Calculations on F_i in alpha-quartz SiO2 (#154) with hybrid DFT (HSE06) yield a minimum F–Si interatomic distance in charge state 0 of 1.61 Å and a minimum F–Si interatomic distance in charge state -1 of 1.72 Å.
With HSE06-D3(BJ)//r²SCAN+rVV10, we obtain for the reaction Al* + CH3CN(g) → Al(CH3CN)* at a top Al atom (originally bonded to 5 F) on α-AlF3(01-12), 5c site (1.92 nm² supercell) (remark: not checked against measurements) a ΔE_uptake of the ligand of -1.87 eV.
With BEEF-vdW on rev-vdW-DF2 geometries, we obtain for an ordered monolayer of the thiol C4H10S (R-SH → RS* + ½ H2, R = butyl) on pristine Co(0001) (5.44 molecules per square nanometre, with 2 in the computational cell) (remark: this kind of calculation missed its lab check; such changes were mostly too negative) a work function shift relative to the uncoated surface of -1.46 eV.
With DFT (r2SCAN), we obtain for planar-constrained hexagonal h-GaN with 16.7% of the cations replaced by Ca and 16.7% by Hf (relaxed lattice parameters and positions (zero stress), one Ga32Ca8Hf8N48 SQS, no configurational averaging) (remark: not checked against measurements) a cell parameter a of 3.500 Å and a c-axis lattice parameter of 4.693 Å.
With B2GP-PLYP-D3(BJ)//ωB97X-D3(BJ), we obtain for the gas-phase ion-pair formation e⁻ + TaHCl → TaH⁺ + Cl⁻ + e⁻ (remark: not checked against measurements; a ground state's spin is unsure) a thermodynamic threshold (T = 0 K) of 8.53 eV.
With DFT (r2SCAN), we obtain for Hf_Al in cubic ScAl3 (#221) an Ω_rel (supercell size: 216 sites) of 12.3 Å3, a minimum interatomic distance between the defect atom and Al of 2.88 Å and a Bader net charge of the hafnium atom forming the defect of 0.38 e.
With r²SCAN+rVV10, we obtain for oxygen substituting for nitrogen at the 180-degree domain wall on (21-30) in wurtzite AlN (inversion domain boundary (IDB*) stepping via migration of its kinks, kink spacing 2½ cells, -2% biaxial strain normal to the polar axis, q = +1, 81 Å² of wall per defect) (remark: not checked against measurements) a pristine-wall migration barrier for the same area of wall of 1.251 eV.
Calculations on tetrakis(dimethylamido)zirconium adsorbed on a full inhibitor layer of bis(dimethylamino)dimethylsilane (bound by SiMe2(NMe2)2 → SiC4H12N* + C2H6N*; 1.1 per nm²), less one molecule per cell, on bare TiN(100) surface (surface cell area 1.78 nm²) with rev-vdW-DF2//r²SCAN+rVV10 (remark: not checked against measurements; its electronic state is in doubt) yield an adsorption energy of the intact molecule, negative when bound of -2.71 eV.
Calculations on a near-interface Si dangling bond with two Si and one O back-bonds at SiO2 on Si-strained Si0.75Ge0.25(001) (0.7 Å into the Si0.75Ge0.25 from interface 2, total charge 0, reaction: Si-H → H in one of that atom's back bonds) with HSE06 + transition-state theory with a kT/h prefactor (remark: one path at one site in one model; this method missed its lab check) yield a log₁₀ of the forward reaction rate (s⁻¹) including zero-point energy at 125 °C of -11.0 and a log₁₀ of the forward reaction rate (s⁻¹) including zero-point energy at 400 °C of -1.0.
Calculations on the gas-phase dissociation Mo(NtBu)F2⁻ → Mo(NtBu)F + F⁻ with ωB97M-V//ωB97X-D3(BJ) (remark: not checked against measurements) yield a ΔE of dissociation at 0 K of 3.33 eV.
Calculations on solid Ti(C6H7N2)2(NMe2)2 (C6H7N2 has SMILES CN=c1cccc[n-]1) (molecular crystal, space group Fdd2, 2 formula units per primitive cell) with PBE0-D4//rev-vdW-DF2 (remark: the same calculation in rev-vdW-DF2 missed its lab check on differences between like compounds) yield an E_sub (no ZPE or thermal corrections) of 108.4 kJ/mol, a subl. enthalpy (298 K, ΔE_static − 2RT approximation) of 103.4 kJ/mol and a D4 dispersion contribution to the static sublimation energy of 130.8 kJ/mol.
Calculations on a recoiling O atom in HfO2 (monoclinic baddeleyite structure, axes a < b < c, β = 99°, bonded to 4 Hf, 192-atom cell at 0 K, kicked along [0.99 -1 -0.94], 71° from pointing at a bonded neighbour, on a line that passes 0.1 Å from the O atom 3.6 Å ahead, one trajectory after a recoil of 14.3 eV) with r²SCAN molecular dynamics (remark: may be off, as a trajectory didn't conserve energy well) yield a kinetic energy of the primary knock-on atom at 313.74 fs of 0.12 eV, a kinetic energy of the primary knock-on atom at 467.49 fs of 0.07 eV and a kinetic energy of the primary knock-on atom at 703.73 fs of 0.03 eV.